First-principles data

CsTl2BS3 (space group P21/m)
functional: r2SCAN+rVV10
heat of formation: -0.8 eV atom⁻¹

VMo5 (space group Cmmm)
functional: r²SCAN
vanadium 3d occupation number per atom: 3.8
centroid of the occupied V 3d PDOS (EF = 0): -1.87 eV
molybdenum 4d occupation number per atom: 5.2
centroid of the occupied Mo 4d PDOS (EF = 0): -2.77 eV